{"compound": "single B atom adsorbed on W(110)", "method": "r2SCAN+rVV10", "minimum adatom–W distance in the ground-state adsorption geometry [Å]": 2.09, "zad − z_top(clean) at the lowest-energy site [Å]": 1.23, "Bader partial charge at the energetically preferred site [e]": -0.81, "abs(ms) of the adatom from Hirshfeld partitioning, lowest-energy adsorption site [μ_B]": 0.00}